Calculated properties

We ran PBE on Fe2GaN3 [Imm2, orthorhombic] and found that its maximum first-shell N–neighbour separation r_max is 1.996 Å.
When AsAlO3 [R3m, rhombohedral] (at 4.5 gigapascals) is calculated with PBEsol+D3(BJ), the average volume per atom is 11 Å³ per atom.
We ran WC on Na3AlCSe [Ima2, orthorhombic] ((001) biaxial strain, ε∥ = +2%, ε⊥ = 0) and found that its hole effective mass (harmonic mean over directions) is 1.724 m₀.
When ordered Mg0.4Zn0.6S0.8Se0.2 [R3m, rhombohedral] (under uniaxial strain of +4.5% in the [11-20] direction, other dimensions fixed) is calculated with PBEsol, the effective mass of electrons is 0.17 m₀.